Simulation summary

PBE gives the Co3NiSi4(100) surface (P21) (8.9-Å-thick slab) a work function of 4.79 eV.
r²SCAN predicts that N_C (site 2 of 4) in NbSi3C4 (P3m1) (1 in every 16 substituted) has a substitution energy of -2.22 eV.